* gaseous CdC14H28N2S4 in the saturated vapor over solid Cd2(C7H14NS2)4 (C7H14NS2 has SMILES CC(C)N(C(=S)[S-])C(C)C), molecular crystal, sp. gr. P21/c, Z(primitive) = 2: r²SCAN+rVV10//rev-vdW-DF2 (remark: the same calculation in rev-vdW-DF2 missed its lab check on differences between like compounds; melting and decomposition are ignored) mole fraction (at the temperature where the vapor pressure is 1 Torr) 1